reactant complex of the gas-phase abstraction Rh(EtCp)(chd) + H → Rh(cyclo[C(CHCH3)CHCHCHCH])(chd) + H2, doublet; chd: 1,3-cyclohexadiene by r²SCAN-D4//ωB97X-D3(BJ) (remark: not checked against measurements) → H(298 K) − ΣH(free reactants, 298 K) -122.7 kJ mol⁻¹
bare Cu(111), Cl atom (in C2H6ClSi; bonded to Si, and to Cu of the surface) of reacted SiMe2Cl2 (split into C2H6ClSi (on Cu) and Cl (on Cu)), coverage 1.14 per nm² by PBEsol ΔSCF on r²SCAN+rVV10 geometries (remark: not checked against measurements; other products may be lower) → core-level Cl 2p3/2 binding-energy shift (relative to Cl bonded to Si in gaseous SiMe2Cl2, after adding the adsorbate-free surface's work function) -2.03 eV
initially clean, siloxane-terminated α-quartz SiO$_2$(0001) surface after adsorption of 3.5 HBr molecules per nm², reaction HBr(g) → HBr(surface, split or whole), periodic surface cell, 1.44 nm² in area by rev-vdW-DF2//r²SCAN+rVV10 (remark: not checked against measurements; a rebuilt layer, which a real surface needn't reach) → ΔE$_r$ averaged over coverage from 0 to this value -0.72 eV, average reaction energy from 2.8 per nm² to this coverage -1.15 eV
Cl atom elimination from Ti(SiH$_3$)Cl$_3$ upon gas-phase electron capture to leave the Ti(SiH$_3$)Cl$_2$⁻ anion by CCSD(T)//ωB97X-D3(BJ) (remark: not checked against measurements; some of this molecule's thresholds have a large triples correction) → 0 K thermochemical limit for the reaction 2.27 eV
zirconium–silver neutral-atom pair in isolation, state: lowest found, energy reference: free atoms by scalar-relativistic LDA (remark: not checked against measurements) → V(r = 0.7 Å) 922.4 eV, V(r = 0.8 Å) 545.6 eV, V(r = 0.9 Å) 325.0 eV, V(r = 1 Å) 198.6 eV, V(r = 1.1 Å) 124.3 eV, V(r = 1.2 Å) 78.92 eV
monoclinic hafnia (space group P2$_1$/c), phosphorus-on-hafnium substitution (P$_\text{Hf}$) by r²SCAN with HSE06 band edges (remark: such peaks were too low in GaN; this method missed its lab check on levels) → luminescence band maximum for radiative capture of an electron by the defect with charge 0 1.58 eV
amorphous indium zinc oxide with an atomic In:Zn ratio of 1:1, Zn atom (bonded to 4 O; 3.38 Å from the defect) at an O vacancy (charge +2; the missing O was bonded to 1 In and 3 Zn; nearest metals Zn at 2.0 Å, Zn at 2.2 Å, Zn at 2.5 Å, In at 2.6 Å and Zn at 3.4 Å) by DFT (r2SCAN) (remark: such values missed their lab check; a learned potential made the glass) → zinc-67 quadrupolar coupling C_Q -27.6 MHz, quadrupolar asymmetry 0.56
hydrogen-passivated Si$_{0.5}$Ge$_{0.5}$(100)-2×1 surface (one H on each dimer atom), C atom (in C5H3F6O2; bonded to 2 C and O) of reacted hexafluoroacetylacetone (enol) (turned into C5H3F6O2 (with H from the slab, on Si)), adsorbed at an areal density of 0.82/nm² by r²SCAN ΔSCF on r²SCAN+rVV10 geometries (remark: its lab check passed, but had no case like this; one random arrangement of the alloy; other products may be lower) → C 1s binding energy (referenced to the vacuum level of the adsorbate-free surface, calibrated to one measured line) 291.62 eV
amorphous indium gallium zinc oxide with an atomic ratio of In:Ga:Zn = 3:1:2, Zn atom (bonded to 4 O; 3.57 Å from the defect) at an O vacancy (charge +2; the missing O was bonded to 2 In and 2 Zn; nearest metals Zn at 1.9 Å, In at 2.2 Å, In at 2.3 Å, Zn at 2.5 Å and In at 3.6 Å) by LAK on r²SCAN geometries (remark: such values missed their lab check; a learned potential made the glass) → zinc-67 quadrupolar coupling C_Q -18.9 MHz
Ir(cyclo[CH2CH2CHCHCH2CHCHCH])(EtCp) adsorbed on Al/Ir-terminated IrAl(110) by rev-vdW-DF2 → Bader net charge Q$_{ads}$ -1.31 e, Δφ on adsorption at 1.79 nm² per adsorbate -0.96 eV, largest harmonic frequency of the adsorbed species 3120 cm^-1
gaseous FeH2(CO), name: carbonyldihydridoiron by ωB97M-V//ωB97X-D3(BJ) (remark: not checked against measurements; a ground state's spin is unsure; not a one-electron transition, so may not be a spectrum's first strong band) → vertical first electron affinity 1.15 eV
perovskite-phase CaTiO$_3$, (001) film at +2% biaxial strain, space group Pmn21, pseudocubic axes a ≤ b by r²SCAN+rVV10 (remark: not checked against measurements) → lattice parameter a 3.885 Å, cell length b 3.885 Å, c-axis lattice constant 3.760 Å, volume per formula unit 56.75 Å3, avg. ∠M–X–M (X = anion linking MX₆ octahedra) 154.2 °
monoclinic ordered Hf$_{0.5}$Zr$_{0.5}$O$_2$ (space group Pc), native oxygen interstitial (O$_\text{i}$), C1-symmetry defect of charge 0 at a 3-fold coordinated oxygen site, polar orthorhombic structure with alternating (001) layers of hafnium and zirconium by DFT (r2SCAN) (remark: the structure may be metastable in r2SCAN) → bond length r(O–O) in the defect center 1.450 Å, net spin magnetic moment 0 μ_B
bare Ru(0001) slab, C atom (bonded to 3 H and Si; one of 3 alike) of intact adsorbed trimethyl(pyrrolidino)silane, adsorbed at an areal density of 0.99/nm² by r²SCAN on r²SCAN+rVV10 geometries → Bader charge on C in the ground state -0.64 e, range of initial-state C 1s core-level shifts among like atoms (max − min) 0.13 eV
AlN(0001) with 75% of the top-layer Al atoms terminated by NH$_2$ and 25% by NH$_3$, etch step *Al + *NH2 + HI(g) → *Al-I + NH3(g) (HI turning NH2 into NH3), simulation box with 1.00 nm² in-plane area by HSE06-D3(BJ)//r²SCAN+rVV10 (remark: not checked against measurements; a higher saddle may lie on the way; the polar slab has an unscreened field; the saddle covers only a later part of the step; the saddle covers only part of the step; the saddle may be that of another motion) → transition-state energy relative to the adsorbed products 0.37 eV
the gas-phase reaction MoO(OEt)4 → MoO(OEt)3 + OEt by PBE0-D3(BJ) (remark: not checked against measurements) → enthalpy of bond dissociation at 298 K 258.6 kJ mol⁻¹, ΔrS(298 K, 1 bar) 223 J/(mol K)
gaseous SiCl, name: chlorosilylidyne radical by binary-encounter-Bethe (BEB) theory on Hartree-Fock orbitals with an ωB97M-V threshold (remark: not checked against measurements) → electron-impact TICS at 8 eV 0.173 Å², electron-impact TICS at 10 eV 0.623 Å², electron-impact TICS at 12 eV 1.06 Å², electron-impact TICS at 15 eV 2.13 Å², electron-impact TICS at 20 eV 3.89 Å², electron-impact TICS at 30 eV 5.93 Å²
ScBr3* + AlCl2* → AlBrCl2* + ScBr2* on Al3Sc(111) (Al/Sc termination) by rev-vdW-DF2 (remark: this method missed its lab check; the barrier may be too low, as DFT didn't follow the whole path; the top lies below the separated reactants or products) → E$_a$ relative to separately adsorbed reactants 0.54 eV
scandium–cesium neutral-atom pair in isolation, lowest state found, a positive value means Cs is the positive end of the dipole by scalar-relativistic r²SCAN → μ(R = 1.2 Å) 1.00 D, μ(R = 1.3 Å) -0.16 D, μ(R = 1.4 Å) -0.14 D, μ(R = 1.5 Å) 0.17 D, μ(R = 1.6 Å) 0.49 D, μ(R = 1.8 Å) 1.24 D
amorphous In-Ga-Zn oxide (In:Ga:Zn = 1:1:4), H that isn't a hydroxyl's at an O vacancy holding one H (charge 0; with one electron trapped on metals) by LAK on r²SCAN geometries (remark: not checked against measurements; a learned potential made the glass; such forms are almost never the stable ones; some sites may ionize in a larger cell) → ¹H isotropic hyperfine coupling a$_{iso}$ averaged over 4 sites 55 MHz, A$_{iso}$(¹H) (min. of 4 sites) 5 MHz, maximum isotropic hfc constant for ¹H (4 sites) 113 MHz, 1σ width of the distribution of ¹H isotropic hyperfine couplings over 4 sites 50 MHz
[Co(S$_2$O$_3$)(H$_2$O)$_5$](aq), octahedral, quartet, ligand bound by 1 S; ligand, in any protonation state: thiosulfate by B3LYP-D4/C-PCM with no outer waters → Co–S(ligand) bond length 2.413 Å, length of the shortest Co–OH₂ bond 2.141 Å, longest Co–OH2 bond length 2.170 Å
gas-phase dissociative ionization e⁻ + PH2(OtBu) → PH(OtBu)⁺ + H + 2 e⁻ by r²SCAN-D4//ωB97X-D3(BJ) (remark: not checked against measurements) → 0 K thermochemical limit for the reaction 10.58 eV
H-terminated Ge(001)-(2×1) except at the reaction site, reaction SiH3Cl(g) → SiH3* + Cl* (dissociative adsorption) at the two atoms of one dimer (bare Ge and bare Ge), slab model with a 2.56 nm² lateral cell by HSE06-D3(BJ)//r²SCAN+rVV10 (remark: not checked against measurements) → E$_{ads}$ of the unreacted molecule (negative = bound) -0.48 eV, product energy referenced to the separated reactants -1.75 eV
amorphous indium gallium zinc oxide with an atomic ratio of In:Ga:Zn = 2:1:1, O atom (bonded to 2 In and 1 Ga; 1.58 Å from the defect) at interstitial H (charge +1; as a hydroxyl; nearest metals Ga at 2.3 Å, In at 2.4 Å, Ga at 2.5 Å, Ga at 2.8 Å and In at 3.0 Å) by LAK on r²SCAN geometries (remark: such values missed their lab check; a learned potential made the glass) → C_Q (e²qQ/h) of ¹⁷O -3.57 MHz
the reaction Ti(CH3)2* → Ti(CH3)* + CH3* on Si-terminated C49-TiSi2(021) (axes a < c < b) by optB88-vdW//rev-vdW-DF2 (remark: this method puts whole depositions too far uphill; a bond is so stretched that an adsorbate may be little more than its pieces) → reaction energy for separately adsorbed reactants and products -0.63 eV
reaction CH* → C* + H* on Si-terminated tetragonal MoSi2(112) by rev-vdW-DF2 (remark: the surface itself rearranges) → r(C···H) of the scissile bond in the transition structure 1.83 Å, magnitude of the TS imaginary frequency with the slab atoms held fixed 877 cm^-1, transition-state net Bader charge of the adsorbate -2.12 e, zero-point energy correction to the forward activation energy -0.16 eV
scission of surface-bound Al(C$_2$H$_5$)$_3$Cl into surface-bound Al(C$_2$H$_5$)$_2$Cl and C$_2$H$_5$ on the Al termination of θ-CuAl$_2$(001) by harmonic transition-state theory on RPBE//rev-vdW-DF2 → log10 of the forward rate constant in s⁻¹ at 200 °C 8.2, log10 of the forward rate constant in s⁻¹ at 300 °C 8.9, log10 of the forward rate constant in s⁻¹ at 400 °C 9.4, log10 of the backward rate constant in site⁻¹ s⁻¹ at 300 °C and unit coverages 4.3
Ni/Si-terminated NiSi(111) with adsorbed CH$_2$CHC by rev-vdW-DF2 (remark: this method missed its lab check) → reaction energy of formation from gaseous CH$_4$ and gaseous H$_2$ 2.93 eV
clean RuO$_2$(110) surface, etch step HBr(g) → Br (on 1 Ru) + H (on 1 O) (HBr splitting its H-Br bond, starting over Ru and O), periodic surface cell, 1.18 nm² in area by RPBE//r²SCAN+rVV10 (remark: not checked against measurements; its electronic state is in doubt; r2SCAN+rVV10's magnetism here may be an artefact) → energy of reaction, separated reactants to product -1.48 eV
polar orthorhombic (Pca21) Hf0.5Zr0.5O2 with Ti on 6.25% of the cation sites, (111) film at -1% biaxial strain, one quasi-random Hf15Zr15Ti2O64 cell, uniform polarization reversal with the polar and spacer layers swapping roles by DFT-PBEsol (remark: the same calculation in r2SCAN+rVV10 missed its lab check; another path to the same state is lower; real films switch at far lower fields) → intrinsic coercive field for forward switching, from the steepest slope of the energy path 10.6 MV/cm, intrinsic coercive field from the maximum slope of the switching path, backward 10.2 MV/cm
gas-phase reaction InMe2(OSiMe3) → InMe2 + OSiMe3 by a collision-limit estimate on ωB97M-V//PBE0-D3(BJ) (remark: not checked against measurements) → log10 of an upper bound on the high-pressure rate constant in s⁻¹ at 200 °C -26.1, log10 of an upper bound on the high-pressure rate constant in s⁻¹ at 300 °C -18.1, log10 of an upper bound on the high-pressure rate constant in s⁻¹ at 400 °C -12.5
amorphous indium gallium zinc oxide with an atomic ratio of In:Ga:Zn = 5:1:6, In atom (bonded to 4 O; 3.42 Å from the defect) at interstitial H (charge -1; as H on metal; nearest metals Zn at 1.9 Å, In at 2.0 Å, In at 2.2 Å, Zn at 3.2 Å and Ga at 3.3 Å) by HSE06 on r²SCAN geometries (remark: such values missed their lab check, which had only other elements; a learned potential made the glass; usually not the lowest form at this charge) → indium-115 quadrupolar coupling C_Q 158 MHz